## rhombohedral TlLaBr6 (R3)
r²SCAN+rVV10 results
calculated excess of a free layer's least direct gap over its band gap: 0.04 eV
depth of a free layer's highest filled level below the vacuum's: 7.80 eV
step in the vacuum level across a free layer: 0.00 eV
calculated excess of a free layer's band gap over the crystal's: 0.19 eV
net moment of a free layer: 0 μB per nm²

## triclinic Re3Te2S2Cl (P-1)
r²SCAN+rVV10 results
calculated excess of a free layer's least direct gap over its band gap: 0.14 eV
depth of a free layer's highest filled level below the vacuum's: 6.54 eV
step in the vacuum level across a free layer: 0.00 eV
calculated excess of a free layer's band gap over the crystal's: 0.20 eV
net moment of a free layer: 0 μB per nm²

## monoclinic KNbOCl4 (C2)
r²SCAN+rVV10 results
calculated excess of a free layer's least direct gap over its band gap: 0.10 eV
depth of a free layer's highest filled level below the vacuum's: 8.20 eV
step in the vacuum level across a free layer: 0.00 eV
calculated excess of a free layer's band gap over the crystal's: 0.02 eV
net moment of a free layer: 0 μB per nm²

## MoTe2 (P31m)
r²SCAN+D4 results
calculated excess of a free layer's least direct gap over its band gap: 0.00 eV
depth of a free layer's highest filled level below the vacuum's: 4.96 eV
step in the vacuum level across a free layer: 0.09 eV
calculated excess of a free layer's band gap over the crystal's: 0.35 eV
net moment of a free layer: 0 μB per nm²

## LiCN (P4/nmm)
rev-vdW-DF2 results
calculated excess of a free layer's least direct gap over its band gap: 0.12 eV
depth of a free layer's highest filled level below the vacuum's: 8.85 eV
step in the vacuum level across a free layer: 0.00 eV
calculated excess of a free layer's band gap over the crystal's: 1.49 eV
net moment of a free layer: 0 μB per nm²

## K2O (R-3m)
vdW-DF3-opt2 results
calculated excess of a free layer's least direct gap over its band gap: 0.22 eV
depth of a free layer's highest filled level below the vacuum's: 2.12 eV
step in the vacuum level across a free layer: 0.00 eV
calculated excess of a free layer's band gap over the crystal's: -0.56 eV
net moment of a free layer: 0 μB per nm²

## La2GeBr2 (P-3m1)
r²SCAN+rVV10 results
calculated excess of a free layer's least direct gap over its band gap: 0.04 eV
depth of a free layer's highest filled level below the vacuum's: 4.90 eV
step in the vacuum level across a free layer: 0.00 eV
calculated excess of a free layer's band gap over the crystal's: 0.09 eV
net moment of a free layer: 0 μB per nm²

## rhombohedral chromium(III) chloride
r²SCAN+rVV10 results
calculated excess of a free layer's least direct gap over its band gap: 0.03 eV
depth of a free layer's highest filled level below the vacuum's: 7.41 eV
step in the vacuum level across a free layer: 0.00 eV
calculated excess of a free layer's band gap over the crystal's: 0.17 eV
net moment of a free layer: 19.5 μB per nm²

## Si(BO3)Cl (P-3)
r²SCAN+rVV10 results
calculated excess of a free layer's least direct gap over its band gap: 0.00 eV
depth of a free layer's highest filled level below the vacuum's: 8.32 eV
step in the vacuum level across a free layer: 0.54 eV
calculated excess of a free layer's band gap over the crystal's: 0.54 eV
net moment of a free layer: 0 μB per nm²

## BiSb (R3m), orbitals: Bi Sb
r²SCAN+D4 results
calculated excess of a free layer's least direct gap over its band gap: 0.06 eV
depth of a free layer's highest filled level below the vacuum's: 4.66 eV
step in the vacuum level across a free layer: 0.64 eV
calculated excess of a free layer's band gap over the crystal's: 1.32 eV
net moment of a free layer: 0 μB per nm²

## 2H-molybdenum sulfide selenide (P63mc)
r²SCAN+D4 results
calculated excess of a free layer's least direct gap over its band gap: 0.04 eV
depth of a free layer's highest filled level below the vacuum's: 5.84 eV
step in the vacuum level across a free layer: 0.75 eV
calculated excess of a free layer's band gap over the crystal's: 0.67 eV
net moment of a free layer: 0 μB per nm²

## trigonal Ge2As2Te5 (P-3m1)
r²SCAN+D4 results
calculated excess of a free layer's least direct gap over its band gap: 0.08 eV
depth of a free layer's highest filled level below the vacuum's: 4.69 eV
step in the vacuum level across a free layer: 0.00 eV
calculated excess of a free layer's band gap over the crystal's: 0.15 eV
net moment of a free layer: 0 μB per nm²

## trigonal PdICl (P3m1)
r²SCAN+rVV10 results
calculated excess of a free layer's least direct gap over its band gap: 0.21 eV
depth of a free layer's highest filled level below the vacuum's: 6.15 eV
step in the vacuum level across a free layer: 0.90 eV
calculated excess of a free layer's band gap over the crystal's: 0.44 eV
net moment of a free layer: 0 μB per nm²

## AgI (P-3m1)
r²SCAN+D4 results
calculated excess of a free layer's least direct gap over its band gap: 0.00 eV
depth of a free layer's highest filled level below the vacuum's: 5.97 eV
step in the vacuum level across a free layer: 0.00 eV
calculated excess of a free layer's band gap over the crystal's: 0.53 eV
net moment of a free layer: 0 μB per nm²

## molysite (ferric chloride) (R-3)
r²SCAN+U+rVV10 results
calculated excess of a free layer's least direct gap over its band gap: 0.22 eV
depth of a free layer's highest filled level below the vacuum's: 8.04 eV
step in the vacuum level across a free layer: 0.00 eV
calculated excess of a free layer's band gap over the crystal's: 0.00 eV
net moment of a free layer: 31.2 μB per nm²

## rhombohedral SnP2Se6 (R3)
optB86b-vdW results
calculated excess of a free layer's least direct gap over its band gap: 0.14 eV
depth of a free layer's highest filled level below the vacuum's: 5.76 eV
step in the vacuum level across a free layer: 0.00 eV
calculated excess of a free layer's band gap over the crystal's: 0.23 eV
net moment of a free layer: 0 μB per nm²